Computed values

formula; space group; case; theory; volume [Å³ per atom]
Ta3WTi2C6; P-3m1; -; r²SCAN; 10.7
BaAl2HfO6; R32; -; HSE06; 10.7
BaMoSe₄; I4₁/a; -; PBEsol; 30.7
LiLa2NbO6; P21/c; -0.5% uniaxial strain along [001]; PET-MAD-S 1.6+D3(BJ) (machine-learned potential); 12.5